## O vacancy with added NH near the a-Al2O3/a-SiO2 interface, 1.2 angstroms inside the Al2O3 (amorphous) from interface 1
HISS results
remark: one site in one model; the glass itself may hold the carrier; the passivant doesn't stay bonded at the defect; an unsure charge correction; the same calculation in HSE06 missed its lab check
thermodynamic charge-state transition energy (+4/+3) measured from the valence band top of amorphous Al2O3: 0.48 eV

## lone Co adatom on Co(0001) precovered with 0.25 ML of O
RPBE results
remark: not checked against measurements; the search for paths was incomplete; the added element's arrangement is assumed
Ed (hopping, easiest direction): 0.423 eV

## CH3CH2I(ad) → C2H5(ad) + I(ad) on Cp/Rh(111) (Cp precoverage 1.9 × 10¹⁴ cm⁻²), slab cell with a surface area of 1.57 nm²
rev-vdW-DF2 results
C–I distance in the transition state, breaking bond: 2.84 Å
ν‡ (magnitude of the imaginary frequency, fixed slab): 288 cm-1
net Bader charge of the adsorbate at the transition state: -0.03 e
ΔE_ZPE‡ for the forward reaction: -0.09 eV

## the product complex of the gas-phase silylation Zr(N(CH3)2)4 + Si2H6 → Zr(N(CH3)2)3(SiH3) + SiH3N(CH3)2, singlet
PW6B95-D3(BJ)//ωB97X-D3(BJ) results
remark: not checked against measurements
ΔH_298 with respect to the isolated reactants: -15.0 kJ/mol

## otherwise H-terminated Si(110), band of the Si-Si stretch of SiH3 bonded to Si (mixed with the motion of the slab's own bonds; one mode per cell) at the reacting site after the step SiH3CH3(g) → SiH3* + CH3* (at two bonded surface atoms (bare Si and bare Si)), 1.3 nm² per periodic cell
rev-vdW-DF2 results
remark: not checked against measurements; the product may have lower forms; less sure, as it couples to atoms that were held
per-cell infrared absorption intensity for light polarized normal to the surface: 0.0 km/mol

## alpha-GaN, complex of S incorporated on the N sublattice and a vacancy on the Ga sublattice (S_N–V_Ga), overall spin moment 3 μB when the defect charge is +1, 2 μB when it is 0, metastable arrangement when it is 0
DD-r2SCAN results
remark: the spin is unsure; such values missed their lab check
Franck–Condon energy EFC in final charge state +1, from the ground-state geometry of initial charge state 0: 0.63 eV
S (q = +1, from the q = 0 geometry): 15
effective vibrational energy ħΩ of the charge +1 state along the +1/0 configuration coordinate: 36 meV
Franck–Condon energy EFC in final charge state 0, from the ground-state geometry of initial charge state +1: 0.64 eV
S (q = 0, from the q = +1 geometry): 15
effective vibrational energy ħΩ of the charge 0 state along the +1/0 configuration coordinate: 38 meV

## a single Sn adatom on monolayer 1T-SnS2
DFT-PBEsol results
remark: the same calculation in r2SCAN+rVV10 missed its lab check on metal adatoms
Eb of the adatom relative to the free atom (negative = bound): -2.927 eV

## a-InGaZnO (In:Ga:Zn = 1:4:1), O atom (bonded to 3 Ga; 3.94 Å from the defect) at an O vacancy holding two H (charge +2; as one H on metal and a hydroxyl; the missing O was bonded to 1 In, 1 Ga and 1 Zn; nearest metals Ga at 2.1 Å, Zn at 2.2 Å, In at 2.7 Å, Ga at 2.8 Å and Zn at 3.1 Å)
HSE06 on r2SCAN geometries results
remark: such values missed their lab check; a learned potential made the glass
C_Q(¹⁷O): 6.40 MHz

## SiH2I* on Si-terminated Mo3Si(110) precovered with 8.9 Si*/nm², slab cell with a surface area of 1.35 nm²
rev-vdW-DF2 results
remark: this method missed its lab check on clean surfaces
formation energy relative to SiH4(g), HI(g) and H2(g): -1.74 eV

## product complex of the gas-phase silylation MoH2(EtCp)2 + SiH4 → MoH2(EtCp)(SiH3) + EtCpH, singlet; EtCpH: 1-ethylcyclopentadiene
ωB97M-V//ωB97X-D3(BJ) results
remark: not checked against measurements
ΔH_298 with respect to the isolated reactants: 7.8 kJ/mol

## a shorted capacitor of polar (Pca21) Hf0.5Zr0.5O2 (001) between Ta-ended TaN(111) electrodes, 8 cation planes thick, ordered alloy, rock-salt TaN strained to fit the film, abrupt single-domain model, polarization counted from cubic fluorite, with 1/2 O removed and 1/2 F added for each outermost cation at its top interface, polarized away from the top interface
PBEsol on r2SCAN+rVV10 geometries results
remark: not checked against measurements; an electrode reconstructed in the reference capacitor; includes any change in the interface's reconstruction
energy change from the stoichiometric interface (relative to O2 and F2 at 0 K, uncorrected): 0.79 eV per O replaced

## hexagonal wurtzite CdSe (P6₃mc) containing 4.9×10²⁰ Ga per cm³ on Cd sites, 2.78% of them, periodically repeated neutral impurity, at the pure host's r2SCAN+rVV10 lattice constants, SOC not included
TASK on r2SCAN geometries results
remark: not checked against measurements
Fermi energy referenced to the CBM (RBA, dopant-free host, same electron density): 0.955 eV
density of states at EF with the host bands unperturbed and EF shifted to give the same electron concentration: 1.1e+21 per eV per cm³

## the gas-phase dissociative ionization e⁻ + Hf(OMe)4(SMe2) → Hf(OMe)3(SMe2) + OCH3⁺ (rearranged) + 2 e⁻
ωB97M-V//ωB97X-D3(BJ) results
remark: not checked against measurements
thermochemical onset at 0 K: 12.30 eV

## the aqueous cleavage of the Ge-O bond of Ge(OH)F2-OSiH3 (a cluster model of SiGe's oxide) by water, 3 further explicit waters, in pure water, associative path
ωB97M-V/C-PCM//B3LYP-D4 results
remark: this method missed its lab check; the change with temperature is unreliable
log₁₀(k_TST/s⁻¹) per bond (pure H₂O, 80 °C): 8.2
log₁₀(k_TST/s⁻¹) per bond (pure H₂O, 160 °C): 7.5

## hydroxylated α-cristobalite SiO2(101) with 4.9 single silanols per nm², reaction O-AlMe(OiPr)* + OH → O-Al(OH)(OiPr)* + Me (ligand's substitution by a radical; following O-H* + AlMe2(OiPr) → O-AlMe(OiPr)* + CH4; the grafted Al is bonded to one O and one OH of the surface), in-plane supercell area 1.63 nm²
HSE06-D3(BJ)//r2SCAN+rVV10 results
remark: not checked against measurements; a barrierless path may exist; the saddle may be that of another motion
transition state energy with respect to the isolated reactants: -1.25 eV
reverse barrier from the adsorbed products: 0.99 eV

## α-Al2O3 (R-3c), Sc on Al's site, charge -1, spin 1/2, about C1 symmetry, nucleus: Al with 6 O at 1.84 to 2.00 Å, 2.84 Å from the atom with the most spin, mean of 2 alike
DD-PBE0 on HSE06 geometries results
²⁷Al CQ: 2.41 MHz
integrated spin magnetization in the atom's Voronoi volume: 0.003 electrons

## hexagonal La2O3, O interstitial (O_i), overall spin moment 0 μB when the defect charge is +2, 1 μB when it is +1, metastable arrangement when it is +1
DD-r2SCAN results
remark: one charge is never the lowest (negative U); one vibration describes it poorly; from an extrapolated curve; such values missed their lab check
S (q = +2, from the q = +1 geometry): 40
S (q = +1, from the q = +2 geometry): 200

## reaction Sc(N(CH3)2)3* → Sc(CH3NCH2)(N(CH3)2)2* + H* on Al/Sc-terminated Al3Sc(111) precovered with 3.4 N(CH3)2 per nm², slab cell with a surface area of 2.03 nm²
rev-vdW-DF2 results
remark: this method missed its lab check on clean surfaces' barriers; the layer rearranges into a higher form than its reference, and a lower one may exist; an adsorbed state may be short-lived; the surface itself rearranges
ETS − EIS, with the adsorbed reactant as initial state: 0.80 eV

## O vacancy near the interface of amorphous Al2O3 on bixbyite In2O3(001), depth 2.5 Å in bixbyite In2O3 (from interface 2), 4-fold In-coordinated site
TASK results
remark: one site in one model; the same calculation in HSE06 missed its lab check
E(+2/+1) − EV in bixbyite In2O3: 2.16 eV
E(+1/0) − EV in bixbyite In2O3: 2.24 eV

## the gas-phase protolysis Cu(P(CH3)3)Cp + N2H4 → Cu(P(CH3)3)(NH2NH) + CpH
transition-state theory with Eckart tunneling on r2SCAN-D4//ωB97X-D3(BJ) results
remark: the same calculation in ωB97M-V missed its lab check on rates
log10 of the high-pressure-limit rate constant (cm³ molecule⁻¹ s⁻¹) at 100 °C: -25.9
log10 of the high-pressure-limit rate constant (cm³ molecule⁻¹ s⁻¹) at 200 °C: -23.5
log10 of the high-pressure-limit rate constant (cm³ molecule⁻¹ s⁻¹) at 300 °C: -22.0
log10 of the high-pressure-limit rate constant (cm³ molecule⁻¹ s⁻¹) at 400 °C: -20.8

## •Ga≡N3 defect near the interface of SiO2 on polar-face GaN, 0.7 Å into the GaN from interface 1, the Ga face, (0001), of GaN against SiO2, total charge 0, reaction: Ga• + H2S → Ga-SH + H
r2SCAN+rVV10 results
remark: one path at one site in one model; a route with other bond changes is lower; the released atom ends up bonded, not free; more than one step, with one saddle converged; not checked against measurements
barrier for the forward reaction: 1.48 eV
reverse activation energy: 0.83 eV

## atomic Cl adsorbed on Ru/Si-terminated CsCl-type RuSi(110) precovered with 12.3 F per nm², slab cell with a surface area of 0.97 nm²
rev-vdW-DF2 results
remark: the surface itself rearranges; the layer rearranges into a lower form than its reference; the layer has a lower arrangement that the search missed; may include a further rebuilding of the surface
Bader charge on the adsorbate (net): -0.45 e
work function change upon adsorption, ΔΦ: -0.05 eV
wavenumber of the stiffest harmonic adsorbate mode: 245 cm-1

## Al2O3 on (0001) Al0.25Ga0.75N, Al atom (bonded to 5 O at 1.78 to 1.96 Å; bonded to the added O; 1.7 Å into the amorphous Al2O3 from the interface at the Ga face (0001) of Al0.25Ga0.75N) at a Ga dangling bond (backed by three N) with added OH (charge 0; 0.3 Å into the amorphous Al2O3 from the interface at the Ga face (0001) of Al0.25Ga0.75N) in a stack
r2SCAN ΔSCF on HSE06 geometries results
remark: atoms' shifts narrowly missed their lab check; one small model of the interface; the glass has partly ordered; the frozen core made Al's shifts 12% off in test molecules
Al 2p binding energy shift with respect to the same atom without the defect: -0.06 eV

## porous OSG (SiCOH) network of composition Si27C18O45H54 with three Si atoms for every two methyl groups, reaction Si-CH3 + HBr → Si-Br + CH4 of one molecule with one Si-CH3 bond, one site picked for a low-lying product, d(Si–C) = 1.84 Å, attacked Si bound to 3 O + 1 C, leaving C to 3 H + 1 Si, ∠Si–C–X = 110°, 111°, 111°
rev-vdW-DF2 on r2SCAN+rVV10 geometries results
remark: barely checked against measurements; the glass is a bond-switching model; probably about 0.2 eV too low, to judge by coupled cluster on molecules
E(TS) − E(free molecule) − E(empty glass): 1.48 eV
reaction barrier measured from the molecule's most stable state beside the bond: 1.70 eV